DFT results

r²SCAN predicts that the (11-20) facet of rhombohedral In2NAs [R3m] (7.7 Å thin film) has an ionization potential (IP) of 5.00 eV. HSEsol gives a neutral vacant S site (next to 2 Hf and 1 Zr) in a sheet of ZrHf2S6 (supercell size: 27 atoms) (remark: doubtful) an ionization potential (IP) of 5.11 eV. HSE predicts that the (11-20) facet of rhombohedral GaScY2N4 [R3m] (6.6 Å thin film) has an ionization potential (IP) of 3.79 eV. HSE06@PBE predicts that the (010) facet of orthorhombic Ta2O5 [Pmmn] (6.5 Å thin film) has an ionization potential (IP) of 6.82 eV. HSE06@PBE gives the (100) facet of beta-Ga2O3 (12.1 Å thin film) an ionization potential (IP) of 8.40 eV. rSCAN predicts that a freestanding sheet of MnCdCl4 has an ionization potential (IP) of 6.80 eV. r2SCAN+D3(BJ) predicts that a freestanding sheet of rhombohedral Ga2TeS [R3m] (1L) (remark: doubtful) has an ionization potential (IP) of 5.65 eV. GGA-PBE gives the (0001) facet of hexagonal Lu2O3 (11.5 Å thin film) an ionization potential (IP) of 6.62 eV. PBE+D3(BJ) gives a freestanding sheet of triclinic GaIn2Se3 [P1] (2-layer slab) an ionization potential (IP) of 5.57 eV. BLYP+D3(BJ) gives the (110) surface of zinc-blende CdSe [F-43m] (8.6 Å film) an ionization potential (IP) of 5.48 eV. In experiments on CdSe (phase not stated), the ionisation energy is 6.62 eV (single crystal, (110) face, 1x1 surface). PBE+D3(BJ) gives a sheet of SnSSe [P3m1] (3 layers) (remark: doubtful) an ionization potential (IP) of 5.90 eV. WC predicts that the (111) facet of Si (hydrogen-terminated film, 9.4 Å thick) has an ionization potential (IP) of 4.70 eV.